DFT results

HSE (33% exact exchange) defect energies in mass action gives ZnTe with 10^17.55 copper dopant atoms per cubic centimetre, synthesized at 800 °C with the anion share set to 0.85 a log10 of the holes per cm³ of 17.35, a log10 of the compensating charge per cm³ of 12.04, a log10 of the solubility per cm³ of 20.74 and a supersaturation of -1.05 eV. VASP (PBEsol with hybrid band edges) gives GaSe:Zn,Te ([Zn] = 10^17.6 cm⁻³, [Te] = 10^20.5 cm⁻³) grown at 900 °C with anion share 1 (remark: in holes, at the solubility limit) a log10 of the doping limit per cm³ of 15.70. r²SCAN gives lithium hexafluorotitanate (Li2TiF6) (space group P-31m) a hole self-trapping energy of 1.86 eV, a depth of the self-trapped hole's level of 4.15 eV and a hole hopping barrier of 0.18 eV. Our DFT code (r²SCAN) gives GaAs with 10^17 zinc dopant atoms per cubic centimetre, synthesized at 550 °C with the anion share set to 0.3 (remark: an upper limit) a log10 of the compensating charge per cm³ of 12.